With HSE06, we obtain for gadolinium-doped Hf<sub>0.75</sub>Zr<sub>0.25</sub>O<sub>2</sub> in the polar Pca2_1 phase, Gd on 12.5% of cation sites with compensating V_O on 3.12% of O sites (σ = 0, single SQS configuration, Hf<sub>21</sub>Zr<sub>7</sub>Gd<sub>4</sub>O<sub>62</sub>) (remark: not checked against measurements) a B<sub>H</sub> of 199 GPa and a Hill-averaged shear modulus of 91 GPa.